{"compound": "tetragonal LaAl6", "space_group": "No. 125", "system": "point defect Ba(La), 1 in every 4 substituted", "method": "r²SCAN", "a [Å]": 6.032, "c [Å]": 8.060, "mean dopant–neighbour distance over the 12 closest atoms [Å]": 3.316, "atomic volume change ΔΩ/Ω0 [%]": 2.111}
{"compound": "BN", "space_group": "Fmm2", "system": "sheet, 1 layer", "method": "GGA-PBE", "E_vac − E_CBM [eV]": 1.2, "experiment": "BN (cubic, F-43m): electron affinity -0.3 eV"}
{"compound": "tricopper silicide", "system": "(100) surface slab, ≈7 Å thick, Cu → Au substitution at the outermost Cu sites", "method": "DFT-LDA", "density of electronic states g(E) within roughly 0.2 eV on either side of the Fermi level [states/eV per atom]": 0.384}
{"compound": "trigonal HfZr2N3", "space_group": "No. 164", "system": "(10-10) face, d_slab = 8.3 Å", "method": "GGA-PBEsol", "E_surf [J/m^2]": 2.8}